DFT results

[PBE+D3(BJ)] As3I3Sb4 [No. 8], +3% uniaxial strain along [001]: maximum distance from I to its first-shell neighbors = 3.578 Å, mean strain normal to the load axis = -1.253 %